Calculated properties

BaCuScS3 [Cmcm] | r2SCAN+rVV10 | net moment 0.0 μB/atom
Tl2PdSe2 [Cmc21, orthorhombic] | r2SCAN+rVV10 | net moment 0.0 μB/atom
La2Ti3Si2O13 [P1, triclinic] | r²SCAN | net moment 0.0 μB/atom
CsTbSe2 [P63/mmc, hexagonal] | GGA-PBE (remark: 4f moments left out) | net moment 0.0 μB/atom